Q: What does DFT-LDA give for the (11-20) surface of CaHgI2 (R-3m) (11.0 Å film)?
A: The ionisation energy is 6.1 eV.

Task: estimate the LAK result for the tellurium(IV) oxide(010) surface (Ima2, #46) (13.1 Å film).
Answer: ionisation energy 7.1 eV

Task: estimate the r²SCAN result for the (11-20) surface of AuCuGa2O4 (P-6m2) (4.5 Å film).
Answer: ionisation energy 4.9 eV

Task: estimate the HSEsol result for the Sr2Sn(001) surface (Pnma, #62) (10.0 Å film).
Answer: ionisation energy 2.7 eV